First-principles data

compound & symmetry & functional & volume [Å³ per atom] \\
\hline
tetragonal Sn₂Pb₄SiO₈ & I4̄m2 & r2SCAN+rVV10 & 19.0 \\